Simulation summary

V$_\text{Ge}$ (q = 0) (site 2 of 4) in La$_2$RhPdGe$_4$ [Pm] (32-atom cell) was studied in DFT-r2SCAN, where its mean outward shift of the defect site's first shell of neighbours equals 0.029 Å and its largest shift of a host atom equals 0.135 Å.

Within DFT-r2SCAN, V$_\text{Sr}$ (q = 0) (15-fold site) in Sr$_3$PtSn$_3$ [P-1] (28-atom cell) is found to have a mean outward shift of the defect site's first shell of neighbours of -0.035 Å and a largest shift of a host atom of 0.742 Å.

Within DFT-PBEsol, a neutral Fe vacancy in FeNiZn2 [P4mm] (32-atom cell) is found to have a mean outward shift of the defect site's first shell of neighbours of -0.028 Å and a largest shift of a host atom of 0.071 Å.

Within DFT-r2SCAN, Ni$_\text{Pb}$ (q = 0) (7-fold site) in La$_4$Ni$_3$Pb$_4$ [R3] (33-atom cell) is found to have a mean outward shift of the defect site's first shell of neighbours of -0.318 Å and a largest shift of a host atom of 0.508 Å.

Within DFT-r2SCAN, a neutral Ni vacancy in Hf2TiNi4Si4 [Immm] (33-atom cell) is found to have a mean outward shift of the defect site's first shell of neighbours of -0.035 Å and a largest shift of a host atom of 0.086 Å.

Within DFT-r2SCAN, a neutral Ni vacancy (site 1 of 4) in Ni9Al2Ge [P4/mmm] (48-atom cell) is found to have a mean outward shift of the defect site's first shell of neighbours of -0.030 Å and a largest shift of a host atom of 0.037 Å.

Within DFT-r2SCAN, Pt$_\text{Pd}$ (q = 0) (site 7 of 7) in Pt$_3$Pd$_{13}$ [Amm2] (32-atom cell) is found to have a mean outward shift of the defect site's first shell of neighbours of -0.001 Å and a largest shift of a host atom of 0.011 Å.

V$_\text{Y}$ (q = 0) (site 2 of 3) in Y$_5$RuIn$_4$ [P4/mmm] (40-atom cell) was studied in DFT-r2SCAN (remark: doubtful: the result may have an error that comes from the set-up or the analysis), where its mean outward shift of the defect site's first shell of neighbours equals -0.175 Å.